First-principles data

Within r²SCAN, a vanadium dopant on a tellurium site in α-TeO₂ [P4₁2₁2] is found to have a nearest-neighbour distance dNN of V (neighbour: O), charge -3 of 1.91 Å and an off-center displacement of V (charge state -3) of 0.07 Å.
Within DD-RSH-CAM, vanadium (V, which isn't a vacancy) on Hf's site in HfO2 [P42/nmc] (remark: this charge state isn't settled) is found to have a nearest-neighbour distance dNN of V (neighbour: O), charge -2 of 2.13 Å, an off-center displacement of V (charge state -2) of 0.29 Å, a nearest-neighbour distance dNN of V (neighbour: O), charge -3 of 2.05 Å, an off-center displacement of V (charge state -3) of 0.25 Å, a nearest-neighbour distance dNN of V (neighbour: O), charge -4 of 2.05 Å and an off-center displacement of V (charge state -4) of 0.79 Å.